First-principles data

We ran HSE06 + one-dimensional multiphonon theory on a complex of indium at the gallium position and hydrogen in an interstitial position (In_{Ga}–Hᵢ) in wurtzite gallium mononitride (No. 186) (net spin 1 μB at charge 0 and 0 μB at charge -1, in a metastable form at charge 0) (remark: one charge is never the lowest (negative U); the pair isn't bound at some charges; other routes probably dominate; such values missed their lab check badly, and real capture can be far faster) and found that its direct multiphonon capture cross-section at 300 K (hole capture at charge -1) is 1.7e-19 cm², its direct multiphonon capture cross-section at 150 K (hole capture at charge -1) is 1.1e-19 cm², its direct multiphonon capture cross-section at 450 K (hole capture at charge -1) is 4.3e-19 cm², its direct multiphonon capture coefficient at 300 K (hole capture at charge -1) is 1.7e-12 cm³/s and its activation energy of the capture cross-section near 300 K (hole capture at charge -1) is 0.04 eV.